DFT results

compound	symmetry	case	functional	result
HfAu$_{5}$	C2/m, #12	neutral Au vacancy (V$_{\mathrm{Au}}$) (site 3 of 3), Au-rich environment, 36 atoms per supercell	r2SCAN meta-GGA	ΔE$_{f}$ 0.9 eV
ordered InAs$_{0.5}$Sb$_{0.5}$	P4/nmm, #129	S-for-As substitution (S$_{\mathrm{As}}$), substituted fraction x = 1/8	HISS	mean density of states in a window of roughly ±0.4 eV centred on E$_{F}$ 0.254 states/eV per atom